{"compound": "HfO2: polar orthorhombic HfO2 with 1 H added, in charge state +1, structure f5f99b", "method": "PBEsol", "E − E_initial [eV]": -0.73}